Computed values

Task: estimate the HSE06 ΔSCF on r2SCAN+rVV10 geometries result for an O atom (in C4H12NO3Si; bonded to O and Si) of the adsorbed product of the step O-SiH2(NHtBu)* + O3 → O-SiH(NHtBu)(OOOH)* (earlier: SiH2(NHtBu)2 binds at O-H and loses NHtBu as tBuNH2) on α-cristobalite SiO2(101) slab with single (Q3) silanols at a coverage of 4.9 nm⁻² (θ = 0.61 nm⁻²) (remark: not checked against measurements; the product may have lower forms; less sure, as electrons probably drifted into a level that the hole pulls down).
Answer: chemical shift ΔE_b of the oxygen 1s binding energy relative to oxygen bonded to oxygen in O3 vapour -2.84 eV